Within PBEsol ΔSCF on r²SCAN+rVV10 geometries, an N atom (in a molecule with no bond to the surface; bonded to 2 C and Sn; one of 4 alike) of intact adsorbed Sn(NMe2)4 on amorphous SiO2 with 4.1 Si-CH3 per nm² (coverage 0.69 per nm²) (remark: not checked against measurements; one small patch, and a learned potential made the glass) is found to have a N 1s core-electron binding energy shift (ΔCEBE) relative to N attached to 2 C and one Sn in gaseous Sn(N(CH3)2)4 of -0.64 eV.
A Si-on-N antisite defect in β-N4Si3 (charge -1, on the N site with 3 Si at 1.73 to 1.74 Å, atom: N with 3 Si at 1.69 to 1.77 Å, 2.8 Å from the defect) was studied in PBEsol ΔSCF on r²SCAN geometries (remark: such values missed their lab check), where its N 1s BE shift referenced to the same crystallographic site in the pristine host equals -1.03 eV and its ΔE_B(N 1s) relative to the perfect-crystal N site average equals -0.94 eV.
Within RPBE ΔSCF on r²SCAN+rVV10 geometries, an N atom (in NH2; bonded to 2 H, and to 2 Mo of the surface) of the adsorbed product of the step NH3 → NH2* + H* (NH3 dissociates at a bond to H) on clean Mo(110) surface (coverage 0.89 per nm²) (remark: not checked against measurements; the product may have lower forms) is found to have a work-function-corrected N 1s binding energy shift vs. N with 3 bonded H neighbours in NH3 vapour (Φ of the adsorbate-free surface added) of -3.02 eV.
An N atom (in C4H12NSi; bonded to 2 C and Si; accepting an H bond from O) of the adsorbed product of the step O-H* + SiH2(NEt2)2 → O-SiH2(NEt2)* + HNEt2 on hydroxyl-terminated α-Al2O3(0001) at a bridging OH coverage of 15.3 nm⁻² (coverage 0.73 per nm²) was studied in PBEsol ΔSCF on r²SCAN+rVV10 geometries (remark: not checked against measurements; the product may have lower forms), where its core-level N 1s binding-energy shift (relative to N bonded to 2 C and Si in gaseous SiH2(NEt2)2) equals -0.74 eV.
An N atom (bonded to 2 C, and to Ru of the surface) of intact adsorbed imidazole on clean Ru(0001) surface (coverage 0.99 per nm²) was studied in RPBE ΔSCF on r²SCAN+rVV10 geometries (remark: not checked against measurements), where its core-level N 1s binding-energy shift (relative to N bonded to 2 C in gaseous imidazole, after adding the adsorbate-free surface's work function) equals -1.26 eV.
Within r²SCAN ΔSCF on r²SCAN+rVV10 geometries, an N atom (in C6H18HfN3; bonded to 2 C and Hf) of reacted Hf(NMe2)4 (split into C6H18HfN3 (on Hf and O) and C2H7N (with H from the slab, with no bond to the surface)) on hydroxylated monoclinic HfO2(-111), with 2.3 terminal OH and 2.3 bridging OH per nm² (coverage 0.76 per nm²) (remark: not checked against measurements; other products may be lower) is found to have a N 1s ΔBE (ref.: N bound to 2 C and 1 Hf in gaseous Hf[N(CH3)2]4) of -0.36 eV, an initial-state component of the N 1s XPS chemical shift with respect to N bonded to 2 C and Hf in gaseous tetrakis(dimethylamido)hafnium of 0.55 eV and a screening contribution ΔE_scr to the N 1s XPS shift from N with 2 C and one Hf as nearest neighbours in Hf(NMe2)4 vapour of -0.91 eV.
A substitutional N impurity at the O site in HfO4Zr [Pc] (polar orthorhombic phase, Hf and Zr in alternate (001) planes, charge +1, on the O site with 2 Hf at 2.04 to 2.13 Å and 1 Zr at 2.17 Å, atom: N with 1 O at 1.54 Å, 2 Hf at 2.15 to 2.20 Å and 2 Zr at 2.29 to 2.91 Å, part of the defect) was studied in HSE06 ΔSCF on r²SCAN geometries (remark: such values missed their lab check), where its N 1s BE shift referenced to the nitrogen-on-oxygen defect with charge -1 equals 2.75 eV.
Within r²SCAN ΔSCF, a substitutional Sb impurity at the Ga site in GaN (charge 0, atom: N with 3 Ga at 1.94 to 1.97 Å and 1 Sb at 2.09 Å, 2.1 Å from the defect) (remark: such values missed their lab check) is found to have a N 1s core-level shift relative to the perfect crystal of 0.08 eV, an initial-state contribution to the N 1s core-level shift relative to the perfect crystal of 0.35 eV and a final-state relaxation contribution to the N 1s BE shift from the perfect-lattice value of -0.27 eV.